{"compound": "rhombohedral YAuTe2", "space_group": "R-3m", "method": "hybrid DFT (HSE06)", "computed band gap [eV]": 1.64}
{"compound": "rhombohedral ordered In0.75Ga0.25P0.75As0.25", "space_group": "R3m", "method": "SevenNet-0 (machine-learned potential)", "formation energy [eV/atom]": -0.24}
{"compound": "tetragonal ScSnTe", "space_group": "P4/nmm", "system": "ε_biax = -1% in the (001) plane", "method": "DFT-PBEsol", "volume [Å³/atom]": 23.9}
{"compound": "monoclinic Ti3Se2S4", "space_group": "C2/m", "method": "rVV10", "remark": "without LO-TO splitting", "highest zone-center phonon [cm-1]": 337}
{"compound": "rhombohedral CoWF6", "space_group": "R-3", "method": "DFT (LDA)", "density of states within about 0.2 eV of the Fermi level [states/eV per atom]": 0.760, "spin polarisation near the Fermi level [%]": -100, "largest spin moment on one atom [μB]": 2.315}
{"compound": "WMo3S8", "space_group": "P-6m2", "method": "DFT (LDA)", "formation energy [eV/atom]": -1.14}
{"compound": "rhombohedral InGeTe3", "space_group": "R-3", "method": "vdW-DF3-opt1", "remark": "doubtful", "hole mass (harmonic mean over directions) [m_e]": 0.416}
{"compound": "trigonal SrH2CdO2Cl2", "space_group": "P3m1", "method": "DFT-PBEsol", "static dielectric constant": 8.8}
{"compound": "rhombohedral ordered Cd0.75Zn0.25Se0.25Te0.75", "space_group": "R3m", "system": "-2.25% biaxial strain in (10-10), no Poisson relaxation", "method": "r2SCAN+D3(BJ)-ATM", "energy relative to the unstrained cell [meV/atom]": 11.20, "mean in-plane stress, positive in tension [GPa]": -2.654}
{"compound": "orthorhombic LaAgO3", "space_group": "Ama2", "method": "DFT-PBEsol", "remark": "doubtful", "electron effective mass [m_e]": 2.56}
{"compound": "orthorhombic ordered Ba0.5Sr0.5Sn0.5Ge0.5", "space_group": "Amm2", "method": "DFT (LDA)", "computed band gap [eV]": 0.00}
{"compound": "tetragonal CaAg3Ge", "space_group": "P4mm", "system": "in the unit cell of CaPd3Ge", "method": "WC", "density of states within about 0.2 eV of the Fermi level [states/eV per atom]": 0.451}
{"compound": "Sn3MgSSe3", "space_group": "R3m", "method": "PET-OMat-S (machine-learned potential)", "volume [Å³/atom]": 25.6}
{"compound": "Mg2RuH6", "space_group": "Fm-3m", "method": "hybrid DFT (HSE06)", "computed smallest direct gap [eV]": 4.419}
{"compound": "monoclinic Ti7MnGe4", "space_group": "C2/m", "method": "DFT (r2SCAN)", "density of states within about 0.4 eV of the Fermi level [states/eV per atom]": 0.692}
{"compound": "orthorhombic NiCu", "space_group": "Pmmn", "method": "r2SCAN+rVV10", "magnetic moment [μB/atom]": 0.27}